Computed values

Si₂N₂O (disilicon dinitride oxide), (110) film, ca. 9 Å thick, outermost nitrogen exchanged for phosphorus
functional: DFT-PBEsol
mean nearest-neighbor separation: 1.707 angstrom
thickness between the outermost atoms: 9.343 angstrom
separation between a replacement atom and the closest atom in the rest of the thin film: 2.103 angstrom